First-principles data

Calculations on a Zn atom (bonded to 4 O; 3.60 Å from the defect) at an O vacancy holding one H (charge -1; as H on metal; the missing O was bonded to 2 In and 1 Ga; nearest metals Ga at 1.6 Å, In at 1.6 Å, In at 2.8 Å, Ga at 3.2 Å and Zn at 3.5 Å) in amorphous multicomponent oxide with In, Ga and Zn cations in a mole ratio of 2:1:2 with LAK on r2SCAN geometries (remark: such values missed their lab check; a learned potential made the glass; it may ionize in a larger cell; metals trap two of the electrons, and in HSE06 such forms are almost never as stable as charge +1) yield a ⁶⁷Zn quadrupolar coupling constant C_Q of -19.8 MHz.
With DFT-HSE06, we obtain for V_O defect in the interface region of a-ZrO2 on a-Al2O3 (5.2 Å into the amorphous Al2O3 from interface 1, total charge +2, reaction: H in the O vacancy + H on a nearby anion → the vacancy + H2) (remark: one path at one site in one model; the vacancy has moved by the end; the end differs between HSE06 and r2SCAN; not checked against measurements) an activation energy for the reverse reaction, Ea,r of 2.89 eV and a reaction energy of -1.85 eV.
Calculations on Tm-doped polar orthorhombic Hf0.5Zr0.5O2 (Pca2₁) with Tm on 6.25% of cation sites and charge-compensating vacancies on 1.56% of O sites (0 GPa, Hf15Zr15Tm2O63 quasirandom supercell, single configuration) with DFT (LDA) (remark: not checked against measurements) yield a polycrystalline bulk modulus in the Hill approximation of 227 GPa and a Hill shear modulus, GH of 106 GPa.
With DFT-HSE06, we obtain for the C_Al–Ga_Al complex in alpha-alumina (charge +2, spin 1/2, about C1 symmetry, nucleus: Al with 6 O at 1.83 to 1.97 Å, 1.86 Å from the atom with the most spin) (remark: the isotropic part lacks core polarization) a ²⁷Al isotropic hyperfine coupling constant of -26.8 MHz and a ²⁷Al dipolar hyperfine coupling b (A∥ = a_iso + 2b) of 1.19 MHz.